Calculated properties

KBaInF₆ [P3̄1c] was studied in r2SCAN shifted to the HSE06 gap, where its ordinary refractive index at 589 nm equals 1.46 and its refractive index at 589 nm for light polarized along c equals 1.43.
NaLiGe4O9 [Pca21] was studied in r2SCAN shifted to the HSE06 gap, where its refractive index na at 589 nm equals 1.74, its refractive index for 589 nm light polarised parallel to the b-axis equals 1.75 and its refractive index at 589 nm for light polarized along c equals 1.75.
Within r2SCAN+rVV10 shifted to the HSE06 gap, NaCaGeBr₅ [C2/c] is found to have a refractive index for 589 nm light polarised parallel to the b-axis of 1.96, a refractive index (589 nm, 16° from c) of 1.96 and a n(589 nm) at 39° from the a axis of 2.08.
Y₃Ag₃TeS₈ [R3̄m] was studied in r2SCAN shifted to the HSE06 gap, where its ordinary refractive index at 589 nm equals 3.20 and its refractive index at 589 nm for light polarized along c equals 2.84.
Within r2SCAN shifted to the HSE06 gap, Ag₆Se₂S [P4₂/mnm] is found to have an ordinary refractive index at 589 nm of 3.54 and a refractive index at 589 nm for light polarized along c of 3.80.
Tl₂TiI₄Br₂ [C2/m] was studied in r2SCAN+rVV10 shifted to the HSE06 gap, where its n(589 nm) at 9° from the a axis equals 3.09, its index of refraction at 589 nm almost perpendicular to the ab-plane equals 3.40 and its refractive index for 589 nm light polarised parallel to the b-axis equals 3.42.
C₁₅H₁₁FO [P1̄] was studied in r2SCAN+rVV10 shifted to the HSE06 gap, where its index of refraction at 589 nm along a principal axis tilted 19° from b equals 1.58, its n(589 nm) at 17° from the a axis equals 1.94 and its refractive index (589 nm, 26° from c) equals 2.37.
KNiAsO₄ [R3̄] was studied in r2SCAN+U shifted to the HSE06 gap, where its ordinary refractive index at 589 nm equals 1.73 and its refractive index at 589 nm for light polarized along c equals 1.71.
CsMnScS₃ [Cmcm] was studied in r2SCAN+rVV10 shifted to the HSE06 gap, where its refractive index na at 589 nm equals 2.51, its refractive index for 589 nm light polarised parallel to the b-axis equals 2.23 and its refractive index at 589 nm for light polarized along c equals 2.57.
Ag2RuF6 [P42/mnm] was studied in r2SCAN shifted to the HSE06 gap, where its ordinary refractive index at 589 nm equals 1.86 and its refractive index at 589 nm for light polarized along c equals 1.81.
Tl₃Pm₂TbTe₆ [C2/m] was studied in r2SCAN+rVV10 shifted to the HSE06 gap, where its refractive index for 589 nm light polarised parallel to the b-axis equals 3.54, its refractive index na at 589 nm equals 3.54 and its refractive index at 589 nm normal to the ab plane equals 3.57.
Na₂BiInS₄ [P2/m] was studied in r2SCAN shifted to the HSE06 gap, where its index of refraction at 589 nm almost perpendicular to the ab-plane equals 2.67, its refractive index for 589 nm light polarised parallel to the b-axis equals 2.91 and its n(589 nm) at 3° from the a axis equals 2.96.
V₂O₄(OH) [C2/m] was studied in r2SCAN+U shifted to the HSE06 gap, where its refractive index at 589 nm nearly parallel to a* equals 2.19, its refractive index (589 nm, 10° from c) equals 2.26 and its refractive index for 589 nm light polarised parallel to the b-axis equals 3.35.
Within r2SCAN shifted to the HSE06 gap, K₂Li₄AsP [Pmm2] is found to have a refractive index na at 589 nm of 2.52, a refractive index for 589 nm light polarised parallel to the b-axis of 2.82 and a refractive index at 589 nm for light polarized along c of 2.78.
Within r2SCAN shifted to the HSE06 gap, CsLaMo₂O₈ [P3̄m1] is found to have an ordinary refractive index at 589 nm of 1.77 and a refractive index at 589 nm for light polarized along c of 1.81.
Within r2SCAN+U shifted to the HSE06 gap, Mn2HfWO8 [Cmmm] is found to have a refractive index na at 589 nm of 2.36, a refractive index for 589 nm light polarised parallel to the b-axis of 2.16 and a refractive index at 589 nm for light polarized along c of 2.50.